{"formula": "hexagonal MoC", "sg": "P-6m2", "case": "point defect Li_i", "xc": "r2SCAN", "q_Bader(Li) [e]": 0.75, "local magnetic moment on Li [Bohr magnetons]": 0, "Ω_rel [Å³]": 6.1, "shortest Li-C interatomic distance [Å]": 1.77, "shortest Li-Mo interatomic distance [Å]": 2.25}